First-principles data

Calculations on the As_C–C_i pair in diamond (C) (charge -1, Cs symmetry, further mode above the host's phonon bands: the 2nd highest of 3 calculated, largest on a C with 4 C as neighbours) with r2SCAN meta-GGA (remark: the defect has a further local mode, which wasn't calculated) yield a vibrational frequency in the harmonic approximation of 1435 cm-1.

With r2SCAN+rVV10, we obtain for the band of the C-C stretch of CH bonded to two C and Ir (mixed with the skeletal bend at Ir bonded to two C and 9 Ir; the 3rd highest in wavenumber of 3 such; one mode per cell) at the reacting site after the step RuCp2 → Ru(C5H5)* + C5H5* on pristine Ir(111) (supercell cross-section 1.0 nm²) (remark: such values missed their lab check in r2SCAN+rVV10; the product may have lower forms) a vibrational frequency in the harmonic approximation of 980 cm-1 and a harmonic wavenumber ν̃ of the deuterated analogue (D instead of H) of 945 cm-1.

Calculations on the N_P–O_P pair in zincblende GaP (charge +1, Cs symmetry, local vibrational mode: the 3rd highest of 6, shared by the defect's N and O) with HSE06 at r2SCAN's lattice yield a vibrational wavenumber in the harmonic approximation using a cell with 64 sites and a single k point of 451 cm-1.

Calculations on the As_Ga–Be_Ga pair in zincblende GaAs (space group F-43m) (charge +1, Cs symmetry, local vibrational mode: the 2nd highest of 3) with HSE06 at r2SCAN's lattice yield a vibrational wavenumber in the harmonic approximation using a cell with 64 sites and a single k point of 495 cm-1.

With DFT (PBEsol), we obtain for the band of the bend of OH bonded to Si (mixed with the Si-O stretch of OH bonded to Si; the higher in wavenumber of 2 such; one mode per cell) at the reacting site before the step O-HfCl3* + MeNH2 → O-HfCl2(NHMe)* + HCl (earlier: HfCl4 binds at O-H and loses Cl as HCl) on low-cristobalite SiO2(101) (single-silanol coverage: 4.9 nm⁻²) (supercell cross-section 1.6 nm²) (remark: such values missed their lab check in r2SCAN+rVV10) a vibrational frequency in the harmonic approximation of 906 cm-1.

Calculations on the band of the bend of OH bonded to two Hf (the higher in wavenumber of 2 such; 2 modes per cell) at the reacting site before the step O-H* + SiH3(NSi2H6) → O-SiH3* + disilazane on hydroxylated monoclinic HfO2(-111) with terminal and bridging OH densities of 2.3 and 2.3 nm⁻² respectively (supercell cross-section 1.3 nm²) with r2SCAN+rVV10 (remark: such values missed their lab check in r2SCAN+rVV10) yield a harmonic freq. (intensity-weighted avg.) of 1084 cm-1 and a harmonic wavenumber ν̃ of the deuterated analogue (D instead of H) of 786 cm-1.

Calculations on the band of the in-plane vibration of H bonded to three Ru (2 modes per cell) at the reacting site after the step Me* → CH2* + H* (earlier: Me is adsorbed alone) on pristine Ru(0001) (supercell cross-section 1.0 nm²) with rev-vdW-DF2 (remark: such values missed their lab check in r2SCAN+rVV10; the product may have lower forms) yield a harmonic freq. (intensity-weighted avg.) of 727 cm-1.

Calculations on the band of the symmetric C-H stretch of CH3 bonded to Al (one mode per cell) at the reacting site after the step AlHMe2 → AlMe2* + H* on pristine Mo(110) (supercell cross-section 1.1 nm²) with DFT (PBEsol) (remark: such values missed their lab check in r2SCAN+rVV10; the product may have lower forms) yield a vibrational frequency in the harmonic approximation of 2943 cm-1.

With HSE06 at r2SCAN's lattice, we obtain for the Al_Zn–H_i pair in zincblende ZnS (space group F-43m) (charge 0, C3v symmetry, local vibrational mode: the highest of 5, mainly a stretch of Al-H) a vibrational wavenumber in the harmonic approximation using a cell with 64 sites and a single k point of 1659 cm-1.

Calculations on the band of the bend of NH bonded to two Si (the higher in wavenumber of 2 such; one mode per cell) at the reacting site before the step N-H* + N-Hf(NH2)3* → (N)2Hf(NH2)2* + NH3 (earlier: HfCl4 binds at N-H and loses Cl as HCl, then NH3 replaces the grafted group's Cl with NH2, releasing HCl (three times)) on β-Si3N4(0001) covered with NH2 (6.0 nm⁻²) and NH (6.0 nm⁻²) (supercell cross-section 1.5 nm²) with r2SCAN+rVV10 (remark: such values missed their lab check in r2SCAN+rVV10) yield a vibrational frequency in the harmonic approximation of 1272 cm-1 and a harmonic wavenumber ν̃ of the deuterated analogue (D instead of H) of 1022 cm-1.

Calculations on Mn on Ga's site next to S on N's site in wurtzite GaN (space group P63mc) (charge +1, Cs symmetry, local vibrational mode: the 3rd highest of 3, in a phonon gap) with HSE06 at r2SCAN's lattice (remark: its lab check passed, but had no case like this) yield a vibrational frequency in the harmonic approximation of 369 cm-1.

Calculations on the B_Si–Mn_i pair in diamond cubic Si (charge 0, Cs but nearly C3v symmetry, local vibrational mode: the highest of 3) with r2SCAN meta-GGA yield a vibrational frequency in the harmonic approximation of 656 cm-1, a vibrational wavenumber in the harmonic approximation using a cell with 64 sites and a single k point of 655 cm-1, a harmonic wavenumber ν̃ after ¹¹B → ¹⁰B isotope substitution of the defect boron atom of 684 cm-1 and a wavenumber ν̃ in the harmonic approximation (Si-30 replacing one Si-28 atom 2.08 Å away from the defect's B) of 654 cm-1.

Calculations on the V_O–H_i pair in wurtzite BeO (space group P6_3mc) (charge -1, Cs symmetry, local vibrational mode: the 3rd highest of 3) with PBEsol at r2SCAN's lattice yield a vibrational frequency in the harmonic approximation of 1458 cm-1.

With r2SCAN+rVV10, we obtain for the band of the C-C stretch of CH3 bonded to C (mixed with the rock of CH3 bonded to C; the higher in wavenumber of 2 such; one mode per cell) at the reacting site after the step O-AlMe(OiPr)* + H2O → O-Al(OH)(OiPr)* + CH4 (earlier: AlMe2(OiPr) monomer binds at O-H and loses Me as CH4) on amorphous InGaZnO4 with 6.9 OH per nm² (1.2 nm² cell) (remark: such values missed their lab check in r2SCAN+rVV10; one small patch, and a learned potential made the glass; the product may have lower forms) a vibrational frequency in the harmonic approximation of 1161 cm-1 and a harmonic wavenumber ν̃ of the deuterated analogue (D instead of H) of 923 cm-1.

Calculations on the band of the bend of OH bonded to two Al (the highest in wavenumber of 4 such; one mode per cell) at the reacting site after the step O-SiMe3* + AlMe3 → O-AlMe2* + SiMe4 (earlier: SiMe3(NMe2) binds at O-H and loses NMe2 as HNMe2) on hydroxylated α-Al2O3(0001), with 15.3 bridging OH per nm² (1.4 nm² cell) with DFT (PBEsol) (remark: such values missed their lab check in r2SCAN+rVV10; the product may have lower forms) yield a vibrational frequency in the harmonic approximation of 1024 cm-1.

Calculations on the N_O–Zn_In pair in c-In2O3 (charge +3, C1 symmetry, local vibrational mode: the 3rd highest of 3) with r2SCAN meta-GGA (remark: its lab check passed, but had no case like this) yield a vibrational frequency in the harmonic approximation of 666 cm-1 and a harmonic vibrational frequency with the defect's ¹⁴N replaced by ¹⁵N of 661 cm-1.